Simulation summary

Calculations on trigonal W3TaSi2C6 (P3m1, trigonal) with GGA-PBEsol yield a lowest zone-center optical phonon frequency (negative if imaginary) of 27.68 1/cm.
Calculations on As2SSe2 (C2/m) with PET-OMAD-S+D3(BJ) (machine-learned potential) yield a lowest zone-center optical phonon frequency (negative if imaginary) of 61.71 1/cm.
Calculations on monoclinic ScAgS2 (C2, monoclinic) with PET-OMAD-S (machine-learned potential) yield a lowest zone-center optical phonon frequency (negative if imaginary) of 52.71 1/cm.
Calculations on cubic dimagnesium silicide (Fm-3m, cubic) (-2% biaxial strain in the (111) plane) with PBEsol+D3(BJ) yield a lowest zone-center optical phonon frequency (negative if imaginary) of 295.4 1/cm.
Calculations on NbPt (Amm2) (+0.5% uniaxial strain along [001]) with r²SCAN yield a lowest zone-center optical phonon frequency (negative if imaginary) of 76.82 1/cm.
Calculations on orthorhombic Mo2TiSi3 (Amm2, orthorhombic) (+1.5% uniaxial strain along [010], other dimensions held) with HSE yield a lowest zone-center optical phonon frequency (negative if imaginary) of 120.5 1/cm.
Calculations on tetragonal Ru3CdSiGe (I4/mmm, tetragonal) (on the lattice of Ru3ZnSiGe) with GGA-PBEsol yield a lowest zone-center optical phonon frequency (negative if imaginary) of 49.68 1/cm.
Calculations on cubic magnesium orthogermanate (Fd-3m, cubic) (+3% uniaxial strain along [001], other dimensions held) with vdW-DF2 yield a lowest zone-center optical phonon frequency (negative if imaginary) of 184.7 1/cm.